According to optB88-vdW, orthorhombic YScPdPt (Amm2) (remark: doubtful: it includes the strain energy of another functional's geometry) has an enthalpy of formation of -1.11 eV atom⁻¹.
At the DFT-r2SCAN level, In2AlBAs4 (Amm2) shows a ρ of 5.118 g/cm³, an average nearest-neighbour interatomic distance of 2.332 Å, a lattice constant a of 3.989 Å, a b-axis lattice constant of 7.972 Å, a c of 11.57 Å and an average distance from the As site to the atoms in its nearest-neighbour shell of 2.354 Å.
At the SG4 level, Hf3NbC2N2 (P-6m2) shows an enthalpy of formation of -1.19 eV atom⁻¹.
At the DFT-PBEsol level, tetragonal SrAuZn2Ge (I4mm) (cell parameters taken from CaAuZn2Ge) shows a resistivity ρ at 300 K of 11.1 μΩ-cm.
At the DFT-PBEsol level, NaLiBe2Sb2 (P-3m1) shows a bulk modulus B0 of 39 GPa.
According to DFT-r2SCAN, ScInW2N6 (Pm) (-2% biaxial strain in the (100) plane) has a softest optical mode frequency at q = 0 (negative if unstable) of 59.02 cm⁻¹.
At the DFT (LDA) level, monoclinic Nb4C2SeSTe2 (Cm) (ε_biax = +1% in the (100) plane) (remark: doubtful) shows a density of states within about 0.2 eV of the Fermi energy of 0.187 states/eV per atom.
At the N12 level, V2TaWGe8 (P-1) shows an enthalpy of formation of -0.32 eV atom⁻¹.